Crystal  Space group  Functional  Remark  Result
orthorhombic Na2PtO2  #71  Boltzmann equation in r2SCAN  -  wave-like tunneling fraction of the lattice thermal conductivity at 300 K from the Boltzmann transport equation with r2SCAN 0.87 %; max/min LTC anisotropy at 300 K (DFT-r2SCAN + BTE) 7.12; lattice contribution to the thermal conductivity along the least conducting axis at 300 K, calculated by solving the BTE with the r²SCAN functional 6.67 W m⁻¹ K⁻¹; r2SCAN Boltzmann-equation mean phonon linewidth relative to frequency at 300 K 1.41 %; r2SCAN BTE lattice thermal conductivity at 300 K, averaged over x, y and z 21.28 W m⁻¹ K⁻¹
pyrochlore La2Hf2O7 (211)  #227  DFT-r2SCAN  -  surface energy per unit area 1.9 J/m^2
tetragonal Mg30CdZnO32  #123  DFT-r2SCAN  -  lattice thermal conductivity along the most conductive direction at 300 K (BTE, r2SCAN) 21.61 W m⁻¹ K⁻¹; relative increase in r²SCAN κ_lat at T = 300 K on removing phonon-isotope scattering 4.3 %
orthorhombic RbSm2CuS4  #63  DFT-HSE06  4f moments left out  magnetic moment per atom 0.0 Bohr magnetons per atom